When a Br substitutional on Te (Br_Te) in rhombohedral Sb2Se2Te (space group R3m) (1 out of 7) is calculated with MS1 (remark: doubtful: it includes the strain energy of another functional's geometry), the substitution energy E_sub is 0.07 eV.

When the (110) surface of Pt5Ag4 (space group I4/mmm) (12.0 Å film) is calculated with SG4, the electron work function is 4.86 eV.

We ran HSE06 on a (1 0 0) slab of orthorhombic La4RuIr (space group Cmmm) (14.1 Å thick film) and found that its electron work function is 2.62 eV.

When a Sb substitutional on Ge (Sb_Ge) in orthorhombic GeClBr (space group Pmn2_1) (1 out of 8) is calculated with LDA, the total spin moment per cell is 0.926 μ_B and the highest spin magnetic moment among all atomic sites is 0.438 μ_B.